Simulation summary

When an O atom (bonded to 1 In and 2 Ga at 1.84 to 2.09 Å) in a-InGaZnO4 (low density, 5.53 g/cc) (pristine, quenched model 6) is calculated with r2SCAN with semicore states (remark: such values missed their lab check; a learned potential made the glass), the quadrupole coupling C_Q of ¹⁷O is 5.65 MHz.